Computed values

Formula & Space group & Theory & Result \\
\hline
TlYGeBr₆ & P312, #149 & r2SCAN+rVV10 & energy of formation -1.34 eV per atom \\
La₂In₅Bi₅ & C2/m, #12 & r2SCAN+rVV10 & field gradient Vzz (La) 3.12 ×10²¹ V/m²; field gradient's asymmetry (La) 0.73; quadrupole coupling size (La) 15.6 MHz; highest NQR line (La) 3.14 MHz \\
Ba₄SbOTe & Cmcm, #63 & r2SCAN+rVV10 & permittivity at 633 nm (ε1) 6.9; permittivity at 633 nm (ε2) 1.5 \\
YCuGa₂ & Cmcm, #63 & r²SCAN & plasma frequency 4.16 eV; rms Fermi velocity 5.52 ×10⁵ m/s; resistivity times mean free path 17.1 ×10⁻¹⁶ Ω m²; lowest plasma frequency 3.82 eV; highest plasma frequency 4.59 eV; resistivity times mean free path along best axis 13.7 ×10⁻¹⁶ Ω m² \\
Sr₆PdPt & R-3, #148 & r²SCAN & mean Bader basin volume (Sr) 35.8 Å³; mean Bader basin volume (Pd) 65.3 Å³; mean Bader basin volume (Pt) 64.9 Å³ \\
Na₅CuO₂S & P4/mmm, #123 & r2SCAN + SOC & valence spin splitting 0.00 meV; valence spin splitting coefficient α 0.00 eV Å; conduction spin splitting 0.00 meV; conduction spin splitting coefficient α 0.00 eV Å \\
K₂EuNb₆F₁₈ & R-3, #148 & r²SCAN & site moments (Eu) 6.62 μB \\
ScMnFe4 & F-43m & r²SCAN & nearest neighbours (Fe–Fe) 2.46 Å; nearest neighbours (Mn–Fe) 2.88 Å; nearest neighbours (Sc–Fe) 2.88 Å \\
Ba₄As₂Te & I4₁/amd, #141 & HSE06 & calculated least direct gap 1.26 eV; calculated band gap with spin-orbit coupling 1.25 eV; calculated least direct gap with spin-orbit coupling 1.25 eV \\
AuAsF₆ & Ia-3, #206 & r²SCAN & bulk over shear modulus 8.74; longitudinal sound speed 2.81 km/s; transverse sound speed 0.88 km/s; mean sound speed 1.01 km/s; Debye temperature 126 K; minimum lattice thermal conductivity 0.45 W/(m K) \\
Li₂PdNpO₆ & R3, #146 & HSE06 & calculated band gap 2.35 eV \\
K₂TeCl₄ & I4/mmm, #139 & r2SCAN+rVV10 shifted to the HSE06 gap & refractive index at long wavelengths 1.88; electronic permittivity 3.53; refractive index at 589 nm 1.95; birefringence at long wavelengths 0.367; birefringence at 589 nm 0.426; Abbe number 17 \\
KCuZrF₇ & Cmcm, #63 & r²SCAN & gap slope with pressure -37.9 meV/GPa; calculated gap slope with log volume 2.09 eV; calculated least direct gap slope with log volume 2.07 eV; log moment slope with log volume 0.18; hydrostatic bulk modulus 55.1 GPa \\
La₂Ag₃AuGa₄ & P-4m2, #115 & r²SCAN & reflectance (450 nm) 45 %; reflectance (550 nm) 57 %; reflectance (633 nm) 61 %; reflectance (650 nm) 62 % \\
Ti₂MnAl & P4/mmm, #123 & r²SCAN & reflectance (450 nm) 61 %; reflectance (550 nm) 58 %; reflectance (633 nm) 55 %; reflectance (650 nm) 55 % \\
CaLa₃Y₃Se₈ & R-3m, #166 & r2SCAN+rVV10 & plasma frequency 3.88 eV; rms Fermi velocity 7.39 ×10⁵ m/s; resistivity times mean free path 25.3 ×10⁻¹⁶ Ω m²; lowest plasma frequency 3.77 eV; highest plasma frequency 3.94 eV; resistivity times mean free path along best axis 24.8 ×10⁻¹⁶ Ω m² \\
C₁₂H₁₀O₄ & P-1, #2 & r2SCAN+rVV10 & electron density of states mass 4.2 m_e; effective density of conduction states at 300 K 2.1e+20 per cm³; distance to the next conduction band 0.48 eV; hole mass 4.5 m_e; hole density of states mass 7.6 m_e; effective density of valence states at 300 K 5.2e+20 per cm³ \\
Cs2TeBr4Cl2 & I4/mmm & r2SCAN+rVV10 & shear modulus 8.6 GPa; Young's modulus 21.8 GPa; Poisson ratio 0.26; density 4.23 g/cm³; hydrostatic bulk modulus 15.3 GPa; universal anisotropy index 0.41 \\
Rb₃AgPu₂O₉ & P-3m1, #164 & r2SCAN+U & volume 15.9 Å³ per atom \\
Rb₂ReI₄Br₂ & C2/m, #12 & r2SCAN+rVV10 & electron mass (at 4° from a) 2.0 m_e; electron mass (at 4° from the normal to the ab plane) 3.8 m_e; electron mass (along b) 5.9 m_e \\
Sr₂Ir₄SnGe₃ & P-4m2, #115 & r²SCAN & energy of formation -0.61 eV per atom \\
Sr₂PdAu₃Sb₄ & P-4m2, #115 & r2SCAN+rVV10 & energy of formation -0.62 eV per atom \\
PdCrSe4 & C2/m & r2SCAN+rVV10 & states at the Fermi level 0.40 per eV per atom \\
UO₂Cl₂·H₂O & P2₁/m, #11 & r2SCAN+rVV10 & mean electron mass 7.20 electron masses \\